DFT results

Task: estimate the PBEsol result for a substitutional lanthanum atom in α-Sr (x_La = 6.25%).
Answer: largest spin moment on one atom 0.233 μB

Task: estimate the PBEsol result for an ε-FeSi(0 0 1) slab (space group P2_13) (8.8 Å slab).
Answer: largest spin moment on one atom 1.556 μB